Computed values

| Formula | Space group | System | Theory | Remark | Result |
|---|---|---|---|---|---|
| BaPdSn3 | I4mm | neutral Pd interstitial, 25-atom cell | DFT-HSE06 | - | density of states within about 0.4 eV of the Fermi energy 0.282 states/eV per atom |
| Cd4Hg4S5Te3 | Pm | neutral S vacancy (site 4 of 5), 32-atom cell | optPBE-vdW | - | calculated gap between the highest occupied and lowest unoccupied levels 0.020 eV |
| Zn2Ga2Al3 | C2/m | - | BLYP | doubtful: it includes the strain energy of another functional's geometry | ΔE_f 0.11 eV atom⁻¹ |
| Mg2YSnN | P4/mmm | neutral antisite Sn on the Y sublattice, 30-site supercell | DFT-r2SCAN | - | mean outward relaxation of the nearest neighbours around the defect 0.108 Å; greatest distance moved by any host atom 0.109 Å |
| (10-10)-oriented Pb5CdS6 surface | P-3m1 | 3.6 Å thick | DFT-HSE06 | - | calculated minimum vertical band gap 1.793 eV |
| ScNi5Ga7 | C2 | neutral missing Ga atom (next to 7 Ga, 6 Ni and 1 Sc), 26-site supercell | DFT (LDA) | doubtful: the average over energy may be far from the value at the Fermi level itself, and can even change the other way | density of states within about 0.4 eV of the Fermi energy 0.467 states/eV per atom |
| Y2SnS | I4_1/amd | - | r2SCAN+D3(BJ) | - | ΔE_f -1.61 eV atom⁻¹ |
| KLa2TaO6 | R3 | Mo substituting for Ta, 1 in 4 | r2SCAN+D3(BJ)-ATM | - | total spin magnetic moment of the cell 1 Bohr magnetons; maximum local spin moment 0.565 Bohr magnetons |
| Ag12SnGeS2O16 | I-4m2 | - | DFT-r2SCAN | - | reflectance at 589 nm 18.66 %; real refractive index (589 nm) 2.435; optical constant k at λ = 589 nm 0.418; real refractive index (193 nm) 1.746; optical constant k at λ = 193 nm 0.637 |
| (001)-oriented Mn2CuAs2O8 surface | P-1 | 18.5 Å thick | DFT-r2SCAN | - | maximum local spin moment 4.310 Bohr magnetons |
| Nb4AsP3 | Pm | Ge atom occupying an As lattice site (site 2 of 2), 1 out of 4 | TM | doubtful: it includes the strain energy of another functional's geometry | energy of substitution 1.01 eV |
| Zr5Sb3Se | P6_3/mcm | S atom occupying a Se lattice site, 1 out of 4 | DFT-r2SCAN | - | density of states within about 0.4 eV of the Fermi energy 0.549 states/eV per atom |
| (11-20)-oriented LuCuO2 surface | R-3m | 5.1 Å thick | r2SCAN+rVV10 | - | surface energy γ 1.47 J m-2 |
| β′-molybdenum trioxide | P2_1/c | Mn atom occupying a Mo lattice site (4-fold site), 1 out of 8 | DFT-PBEsol | - | cell parameter a 7.246 Å; lattice parameter b 7.529 Å; lattice parameter c 10.56 Å; average of the 4 shortest interatomic distances from the doping site 1.713 Å; lattice volume change on a per-atom basis -2.701 % |
| pseudobrookite Sc2TiO5 | - | - | r2SCAN+D3(BJ) | - | hole effective mass (harmonic mean over directions) 1.416 m_e |
| Ba2LaRuS6 | Fm-3m | - | r2SCAN+D3(BJ)-ATM | not the ground state | density of states within about 0.4 eV of the Fermi energy 0.453 states/eV per atom; spin polarisation in the vicinity of the Fermi level -64.50 %; maximum local spin moment 1.556 Bohr magnetons |
| BaNi3Ge2 | P6_3/mmc | neutral antisite Ge on the Ni sublattice (12-fold site), 36-site supercell | vdW-DF | - | density of states within about 0.4 eV of the Fermi energy 0.617 states/eV per atom |
| HfZr4CN4 | Imm2 | (010) surface, 9.1 Å film | HSE03 | - | calculated band-gap energy 0.00 eV |
| Ti5Si3O | P6_3/mcm | Zr atom occupying a Ti lattice site (8-fold site), with 5% zirconium | MS-B86bl | - | density of states within about 0.4 eV of the Fermi energy 0.517 states/eV per atom |
| TiHfTaSe6 | P1 | neutral missing Ta atom, 36-site supercell | HISS | - | density of states within about 0.4 eV of the Fermi energy 0.203 states/eV per atom |
| (001)-oriented Ti4W surface | P2_1/m | 20.7 Å thick | HSE12s | - | density of states within about 0.2 eV of the Fermi energy 0.832 states/eV per atom |
| HfZrCoSi2 | C2/m | (010) surface, 5.8 Å film | DFT-PBEsol | - | workfunction 4.20 eV |
| (110)-oriented MnFe3Co surface | Imm2 | 7.9 Å thick | DFT-HSE06 | - | net magnetic moment μ 2.44 μ_B/atom |
| K2AlGaSe4 | C2 | - | DFT-HSE06 | - | hole effective mass (harmonic mean over directions) 1.268 m_e; enthalpy of mixing ΔH_mix from the C2/c end members KGaSe2 and KAlSe2 1.804 meV/atom |
| (110)-oriented HfPd2Au surface | P4/mmm | 9.7 Å thick | HSE12s | doubtful: it includes the strain energy of another functional's geometry | surface energy γ 1.37 J m-2 |
| (101)-oriented MgZrN2 surface | I4_1/amd | 8.0 Å thick | DFT-HSE06 | - | CBM depth below vacuum 2.23 eV |
| Sc4IrAl3 | Pmmm | neutral missing Al atom (next to 4 Al, 2 Ir and 8 Sc), 32-atom cell, chemical potentials of the pure elements | DFT-r2SCAN | - | formation energy E_f 1.28 eV |
| SrHN | I4mm | - | DFT-PBEsol | - | lowest Γ-point phonon frequency excluding acoustic modes (imaginary reported as negative) 211.3 1/cm |
| Ti3Cu2AgAl9 | R3 | - | DFT-r2SCAN | - | ρ 4.059 g/cm^3; mean NN distance 2.579 Å; cell parameter a 7.317 Å; lattice parameter c 16.45 Å; mean bond length at the Cu site for 11-fold coordination 2.685 Å; mean bond length at the Ag site for 11-fold coordination 2.762 Å |
| Cd2Zn2SSe3 | P3m1 | - | DFT-HSE06 | - | calculated widest DOS gap near the Fermi level E_F 1.903 eV; calculated gap between the highest occupied and lowest unoccupied levels 1.903 eV |
| (010)-oriented Sn5S6 surface | C2/m | 5.6 Å thick | DFT-r2SCAN | - | mean NN distance 2.618 Å; slab thickness between the outermost nuclei 3.858 Å; shortest interatomic distance 2.585 Å |
| (0001)-oriented CrRh2 surface | P6_3/mmc | 6.4 Å thick | DFT (LDA) | - | density of states within about 0.2 eV of the Fermi energy 0.712 states/eV per atom |